Crystal; Symmetry; Functional; K0 [GPa]
Ag3VTe4; P-43m; AM05; 21
K2GaYO4; P2/m; HISS+SOC; 108